With r²SCAN, we obtain for RhCo (110) [P4mm, No. 99] (5.5 Å film) (remark: doubtful: it includes the strain energy of another functional's geometry) a surface formation energy of 2.31 J/m^2.

With HISS, we obtain for an isolated sheet of silicon monoselenide (SiSe) [Cmc2₁, No. 36] (2 layers) a me* of 0.28 mₑ.